Calculated properties

According to PBEsol, MgN2Zr in I4_1/amd, #141 has a ΔEf of -1.50 eV atom⁻¹.

At the PBEsol level, Cd substituting for Ag in BaMg2AgZn in I4mm (1 in 9) shows a substitution energy E_sub of 0.09 eV.

At the HSE06+D3(BJ) level, a Cd substitutional on Pu in plutonium tribromide in Cmcm, #63 (on 1 of 6 sublattice sites) shows a net magnetic moment of the simulation cell (spin only) of 24 μ_B and a largest atomic spin magnetic moment of 4.757 μ_B.

At the r²SCAN+SOC level, Bi substituting for Nb in Nb3Te4 in P63/m (1 in 12) (remark: doubtful: it includes the strain energy of another functional's geometry) shows a substitution energy E_sub of 2.76 eV.

According to r2SCAN, Co2RhSc3(101) surface in P4/mmm, #123 (8.9 Å thick) has a net magnetic moment μ of 0.23 Bohr magnetons per atom.

At the MS-PBEl level, Ti8C5 in R-3m shows a N(E) within ~0.4 eV of EF of 0.476 states/eV per atom.

According to HISS, AgSScSe2Sr in Cmcm, #63 has a calculated bandgap energy of 2.34 eV.

According to AM05, a Cr substitutional on Nb in niobium diarsenide in C2/m, #12 (16.7% Cr substitution) (remark: doubtful: the moment doesn't fit the electron count, so bands are partly filled on this k-mesh) has a calculated energy separation between the highest filled and lowest empty states of 0.000 eV.

At the r2SCAN level, a Ti substitutional on Sc (next to 8 Ag) in Ag4RhSc5 in P4/mmm, #123 (on 1 of 20 sublattice sites) shows a substitution energy E_sub of 0.84 eV.

At the PBEsol level, a neutral Pd-on-Zr antisite defect (next to 5 Ge, 6 Pd and 4 Zr) in GePdZr in P2_1/m, #11 (vs. pure elements, 36 atoms/cell) shows a defect formation energy of 2.14 eV.

At the LDA level, La2RuSi(11-20) surface in R3m, #160 (10.4 Å thick) (remark: doubtful: it includes the strain energy of another functional's geometry) shows a surface energy σ of 1.12 J/m2.

At the r²SCAN+rVV10 level, a Sc substitutional on Ca in CaF4Pd in I4/mcm, #140 (on 1 of 4 sublattice sites) shows a net magnetic moment of the simulation cell (spin only) of 1 μ_B and a largest atomic spin magnetic moment of 0.247 μ_B.

According to LDA, Te substituting for Mg in MgMoN2 in P63/mmc (1 in 8) (remark: doubtful: it includes the strain energy of another functional's geometry) has a substitution energy E_sub of 9.28 eV.

At the DD-RSH-CAM level, Hf2ZrSiC4 in P3m1 shows a calculated max. energy gap near EF of 1.678 eV and a calculated energy separation between the highest filled and lowest empty states of 1.678 eV.

According to HSE06, Au5Cu4Ga2(100) surface in C2/m, #12 (4.3 Å thick) (remark: doubtful) has a N(E) within ~0.2 eV of EF of 0.211 states/eV per atom.

According to HISS, a slab model of the (110) surface of Co2Ir3W (film thickness ~8 Å, plane indexed on the ordered lattice, Ni replacing the outermost Co atoms) (remark: doubtful: the run may have ended in a false, metastable or unconverged electronic or spin state) has a N(E) within ~0.2 eV of EF of 0.339 states/eV per atom, a near-EF spin polarization of 8.92 % and a largest atomic spin magnetic moment of 2.283 μ_B.